Computed values

Task: estimate the HSE06 result for the neutral point defect Va_Ti in TiV5Sn2 (P-4m2) (32-atom cell, from the pure elements) (remark: doubtful: it includes the strain energy of another functional's geometry).
Answer: formation energy E_f 2.30 eV

Task: estimate the optB88-vdW result for a neutral Ar interstitial in NbSeO5 (P1) (28-atom cell, from the pure elements) (remark: doubtful: it includes the strain energy of another functional's geometry).
Answer: formation energy E_f 1.78 eV